Computed values

monoclinic HfO2(010) film contacted on both sides by W(110), O atom (bonded to 4 Hf at 2.15 to 2.74 Å; 2.0 Å from the defect's centre; 3.9 Å into the monoclinic HfO2(010) from the electrode's outer plane) at an O vacancy (4.4 Å into the monoclinic HfO2(010) from the electrode's outer plane) in a stack by PBEsol ΔSCF on r²SCAN geometries (remark: atoms' shifts narrowly missed their lab check; one small model of the interface; a lower structure may be missing; the shift's zero is unsure by a few tenths of an eV) -> O 1s binding energy shift referenced to the average in defect-free monoclinic HfO2(010) at 3–5.5 Å from the metal 0.32 eV, initial-state term of ΔEB(O 1s) relative to the mean EB at 3–5.5 Å from the metal in defect-free monoclinic HfO2(010) 0.51 eV, O 1s final-state shift relative to the mean line of defect-free monoclinic HfO2(010) between 3 and 5.5 Å from the metal -0.19 eV
a-In-Zn-O (cation ratio In:Zn = 1:1), O atom (neighbours Zn at 1.88 Å (which has 4 O), In at 2.03 Å (5 O), In at 2.16 Å (5 O); 3.18 Å from the defect) at an O vacancy with one H 3.4 Å away (charge -1; as H on metal; the missing O was bonded to 3 In and 1 Zn; the metals nearest to the vacant site are Zn at 1.6 Å, In at 1.9 Å, In at 1.9 Å, In at 2.8 Å and In at 3.4 Å) by LAK ΔSCF on r²SCAN geometries (remark: not checked against measurements; a learned potential made the glass; it may ionize in a larger cell; metals trap two of the electrons, and in HSE06 such forms are almost never as stable as charge +1; without the cell's charged background, about 0.2 eV higher per unit of positive charge) -> O 1s XPS binding energy shift vs. the mean over O atoms in the defect-free film -0.44 eV
bare alpha-Al2O3 (1-102), O atom (bonded to H and C, and to Al of the surface; donating 2 H bonds to O) of intact adsorbed acetylacetone (enol), adsorbed at an areal density of 0.82/nm² by PBEsol ΔSCF on r²SCAN+rVV10 geometries (remark: not checked against measurements; at best metastable, as a reacted form is lower) -> core-level O 1s binding-energy shift relative to O bonded to H and C in gaseous Hacac 1.15 eV
model 4 of SiO2 on polar 4H-SiC surfaces, O atom (bonded to 2 Si at 1.64 to 1.66 Å with an angle of 129°; 4.9 Å from the defect's centre; 1.0 Å into the amorphous SiO2 from the interface at the Si face (0001) of 4H-SiC) at a regular C-C bond with added 2 H (charge 0; 0.6 Å into the 4H-SiC from the interface at the Si face (0001) of 4H-SiC) in a stack by r²SCAN ΔSCF on HSE06 geometries (remark: atoms' shifts narrowly missed their lab check; one small model of the interface; the named bond stays whole, and another breaks) -> O 1s core-level shift with respect to the mean binding energy in the interior of a-SiO2 without the defect -0.75 eV
a-In-Zn-O (cation ratio In:Zn = 2:1), O atom (of a hydroxyl; neighbours In at 2.22 Å (which has 5 O), In at 2.30 Å (5 O), In at 2.44 Å (6 O); H at 0.975 Å; 0.98 Å from the defect) at two interstitial H from a split H2 (charge 0; as one H on metal and a hydroxyl; the metals nearest to either H are Zn at 1.7 Å, In at 2.1 Å, In at 2.6 Å, In at 2.8 Å and In at 2.9 Å) by LAK ΔSCF on r²SCAN geometries (remark: a learned potential made the glass) -> O 1s XPS binding energy shift vs. the mean over O atoms in the defect-free film 1.77 eV
amorphous indium gallium zinc oxide with an atomic ratio of In:Ga:Zn = 5:1:6, O atom (neighbours Zn at 2.01 Å (which has 5 O), Zn at 2.02 Å (4 O), Zn at 2.12 Å (4 O), In at 2.21 Å (5 O)), defect-free, melt-quenched sample 7 by HSE06 ΔSCF on r²SCAN geometries (remark: not checked against measurements; a learned potential made the glass) -> O 1s XPS binding energy shift vs. the mean over O atoms in the defect-free film -0.19 eV
HfO2/SiO2 on Si0.75Ge0.25(001) strained to Si, O atom (bonded to 1 Si at 1.62 Å and 1 Al at 1.70 Å with an angle of 139°; bonded to the added Al; at the Si0.75Ge0.25/SiO2 interface at the channel's upper face) at a Si dangling bond (backed by one Ge, one O and one Si) with Al in place of the Si (charge 0; 0.7 Å into the Si0.75Ge0.25 from the Si0.75Ge0.25/SiO2 interface at the channel's upper face) in a stack by r²SCAN ΔSCF on HSE06 geometries (remark: atoms' shifts narrowly missed their lab check; one small model of the interface; the alloy is an ordered stand-in) -> ΔBE (O 1s, same atom, with defect minus without) -0.65 eV
a-In-Ga-O (cation ratio In:Ga = 1:5), O atom (of a hydroxyl; neighbours Ga at 1.83 Å (which has 4 O); H at 0.983 Å; 0.98 Å from the defect) at interstitial H (charge -1; as a hydroxyl; nearest metals Ga at 2.3 Å, Ga at 2.5 Å, Ga at 2.6 Å, Ga at 2.7 Å and Ga at 2.7 Å) by LAK ΔSCF on r²SCAN geometries (remark: a learned potential made the glass; metals trap two of the electrons, and in HSE06 such forms are almost never as stable as charge +1; includes a lasting rearrangement of the glass; without the cell's charged background, about 0.2 eV higher per unit of positive charge) -> O 1s XPS binding energy shift vs. the mean over O atoms in the defect-free film 0.40 eV